Computed values

rMS-RPBEl predicts that the (100) surface of WPd2 (space group Immm) (5.5 Å film) has a work function φ of 4.54 eV. HSE06 gives the (100) facet of SrPdAgSi2 (space group I-4m2) (4.3 Å thick) a work function φ of 3.25 eV. r²SCAN predicts that a slab model of the (001) surface of Fe2PdNi6 (film thickness ~7 Å, plane indexed on the ordered lattice) has a work function φ of 4.33 eV. PBEsol predicts that the (100) facet of Na2Fe2OSe2 (space group I4/mmm) (6.0 Å thick) has a work function φ of 3.44 eV. PBEsol gives the (010) facet of Ga2AlBAs4 (space group Cm) (5.7 Å thick) (remark: doubtful) a work function φ of 5.12 eV. optPBE-vdW predicts that the (100) facet of LaNiCuSi2 (space group P4/nmm) (6.1 Å thick) has a work function φ of 3.96 eV. PBEsol predicts that a slab model of the (100) surface of Fe4Pd4Ni5 (film thickness ~9 Å, plane indexed on the ordered lattice) has a work function φ of 4.64 eV. HSE06 gives the (110) surface of BaPt3As (space group Cmcm) (10.9 Å film) a work function φ of 3.44 eV. r²SCAN gives a slab model of the (001) surface of ScGaAl (about 8 Å thick, orientation given in the ordered crystal's axes, with indium in place of the outermost gallium) a work function φ of 3.63 eV. r²SCAN predicts that the (11-20) facet of Ti3MoC4 (space group R-3m) (4.6 Å thick) has a work function φ of 4.12 eV. r2SCAN+rVV10 gives an isolated sheet of PdTaF6 a work function φ of 6.11 eV. rVV10 predicts that a sheet of SnAs (space group R3m) (3 layers) has a work function φ of 4.78 eV.